Calculated properties

We ran r2SCAN+rVV10 on Hf₀.₅Zr₀.₅O₂ (polar orthorhombic, No. 29) doped with Al and Ta on 6.25% and 6.25% of the cation sites respectively (film orientation (001), biaxial strain -2%, alloy model: one Hf₁₄Zr₁₄Al₂Ta₂O₆₄ SQS, domain state: single, tensor axes: 1 = long axis, 3 = P direction from the fluorite reference) (remark: not checked against measurements) and found that its 33 component of the piezoelectric stress tensor e is -0.87 C/m2, its 31 component of the piezoelectric stress tensor e is -1.26 C/m2, its 32 component of the piezoelectric stress tensor e is -1.73 C/m2, its 15 component of the piezoelectric stress tensor e is -0.18 C/m2 and its 24 component of the piezoelectric stress tensor e is 0.70 C/m2.

We ran ωB97X-D3(BJ) on the complex of MoCl₄ with SiH₃Cl produced in the gas-phase abstraction reaction between MoCl₅ and SiH₃ (spin triplet) and found that its entropy minus the summed entropies of the isolated reactants, all at 1 bar and 298 K is -139.9 J/(mol K), its q_Hirshfeld (first reactant fragment) is -0.17 e and its excess of spin-up over spin-down electrons on the first reactant's atoms is 1.99.

We ran HSE06 on r2SCAN geometries on a Zn atom (bonded to 4 O and 1 H; to 4 O without the defect; 1.68 Å from the defect) at interstitial H (charge -1; as H on metal; nearest metals Zn at 1.7 Å, Zn at 1.7 Å, Ga at 2.5 Å, Zn at 3.0 Å and Ga at 3.2 Å) in amorphous 1:1:2 indium-gallium-zinc oxide (remark: such values missed their lab check; a learned potential made the glass; usually not the lowest form at this charge) and found that its zinc-67 quadrupolar coupling C_Q is 23.7 MHz.

We ran ωB97X-D3(BJ) on gaseous TiOI2 (name: diiodooxotitanium) and found that its q_Hirshfeld(Ti) is 0.58 e, its q_Hirshfeld(O) is -0.33 e and its per-atom I Hirshfeld charge is -0.12 e.